HSE06 run on PbSnTe2 (space group R3m), +1.2% uniaxial strain along [1-100] finished: mean transverse strain = -0.393 %
r²SCAN run on Mn2CoAl (space group F-43m, #216), biaxial ε∥ = -3%, (110) plane finished: energy relative to the unstrained cell = 25.96 meV/atom, mean in-plane stress, positive in tension = -11.51 GPa
r²SCAN run on CdZn7S6Se2 (space group P3m1) finished: lowest optical phonon at the zone centre (negative if imaginary) = 27.48 cm⁻¹, mean lattice thermal conductivity at 300 K = 10.45 W/(m K), lattice thermal conductivity across the c axis at 300 K = 11.62 W/(m K), lattice thermal conductivity along the c axis at 300 K = 8.097 W/(m K), mean lattice thermal conductivity at 300 K with a single isotope of each element = 10.93 W/(m K)
r²SCAN run on MoIr5 (space group Cmmm), at 12 GPa finished: longest distance from Ir to its first shell of neighbours = 2.787 Å, change in volume = -3.045 %